Calculated properties

Task: estimate the r2SCAN result for FH6NaO6Te (R3).
Answer: average electron effective mass 0.73 m0

Task: estimate the PBEsol result for NaCl-type strontium monoselenide (uniaxially strained by +2.4% along [001]) (remark: doubtful).
Answer: average electron effective mass 0.38 m0

Task: estimate the WC result for scheelite strontium tungsten oxide (under biaxial strain of -1.5% in the (001) plane).
Answer: average electron effective mass 2.82 m0

Q: What does r2SCAN give for ClCsIK (R3m)?
A: The average electron effective mass is 0.40 m0.

Task: estimate the vdW-DF2 result for CdSeTe2Zn2 (Cm) (under biaxial strain of +2.4% in the (010) plane) (remark: doubtful: the gap is so narrow that the bands may be inverted).
Answer: average electron effective mass 0.05 m0

Q: What does r2SCAN give for Al2Ga5InN8 (I-4m2)?
A: The average electron effective mass is 0.20 m0.

Task: estimate the PBEsol result for Al5In3N8 (P3m1).
Answer: average electron effective mass 0.19 m0

Q: What does PBE give for YAlN2 (P4/mmm)?
A: The average electron effective mass is 0.07 m0.

Task: estimate the PBEsol result for Ba2CsI6Rb (P4/mmm) (under 2 GPa).
Answer: average electron effective mass 0.37 m0

Q: What does vdW-DF2 give for Ba3O5Ti (I4/mcm) (remark: doubtful)?
A: The average electron effective mass is 1.52 m0.

Q: What does r2SCAN give for SnGe3Te4 (Cm) (-1% biaxial strain in the (001) plane)?
A: The average electron effective mass is 0.20 m0.

Q: What does PBEsol give for alpha-cadmium indium selenide?
A: The average electron effective mass is 0.11 m0.
As measured, it has an electron mass of 0.15 m_e (α, 300 K, thermoelectric power).

Q: What does PBE give for AlGaIn2O6 (Cm)?
A: The average electron effective mass is 0.22 m0.

Q: What does PBE give for pyrite-type tin(IV) oxide (Pa-3) (under 4 GPa)?
A: The average electron effective mass is 0.14 m0.
In experiments on SnO2 (P42/mnm) at ambient pressure, the electron mass is 0.3 m_e (density-of-states).

Q: What does PBEsol give for BST 50/50 (P4mm) (under biaxial strain of +3% in the (001) plane)?
A: The average electron effective mass is 0.60 m0.

Q: What does r2SCAN give for BaF6Te (Fdd2) (uniaxially strained by +2% along [010]) (remark: doubtful)?
A: The average electron effective mass is 3.92 m0.

Task: estimate the PBEsol result for wurtzite cadmium monosulfide (strained +2.25% in shear between [0001] and [1-100]).
Answer: average electron effective mass 0.12 m0
As measured, unstrained CdS (P63mc) has an electron mass of 0.2 m_e (300 K).

Q: What does rev-vdW-DF2 give for O8Ti3Zr (P-4m2)?
A: The average electron effective mass is 0.65 m0.

Task: estimate the r2SCAN+rVV10 result for Ag3VO4 (C2/c).
Answer: average electron effective mass 1.42 m0

Task: estimate the LAK result for Li4O10Si2TiZr (P4mm) (under biaxial strain of +1.2% in the (001) plane).
Answer: average electron effective mass 2.59 m0

Task: estimate the r2SCAN+D3(BJ) result for lithium metaphosphate (R3m).
Answer: average electron effective mass 0.68 m0

Q: What does PBE give for GeMg2N4Si (P2_1)?
A: The average electron effective mass is 0.31 m0.

Task: estimate the PBEsol result for MnN2O6 (Pa-3) (+2% uniaxial strain along [111]) (remark: doubtful).
Answer: average electron effective mass 2.90 m0

Q: What does rVV10 give for AlBN2 (P-6m2) (at 2 GPa)?
A: The average electron effective mass is 0.68 m0.